Compound & Symmetry & Theory & Remark & Electron effective mass [electron masses] \\
\hline
Ga$_3$In$_3$SSe$_2$Te$_3$ & P1 & r2SCAN+D3(BJ) & - & 0.23 \\
Li3VTe4 & P-43m & DFT-LDA & - & 1.48 \\
Ag$_2$GeS$_3$TeZn & Cm & r2SCAN meta-GGA & - & 0.14 \\
potassium tin aluminum fluoride KSnAlF$_6$ & P1 & SG4 & - & 0.75 \\
AlBrClI & P1 & HSE06+D3(BJ) & doubtful & 0.86 \\
Br$_5$Cs$_2$OTa & I4mm & TM & - & 1.21 \\
AlAs$_2$B$_2$P & Imm2 & r2SCAN meta-GGA & - & 0.36 \\
Al$_2$Br$_4$ClI & P1 & rev-vdW-DF2 & - & 0.90 \\